Calculated properties

fluorinated anatase TiO2(101), with 10.3 F per nm², reaction Ti* + 4 F* → Ti vacancy + TiF4(g) at a top Ti atom (originally bonded to 4 O and 2 F), 1.16 nm² cell by rev-vdW-DF2//r²SCAN+rVV10 (remark: not checked against measurements) -> E_des of the etch product 2.86 eV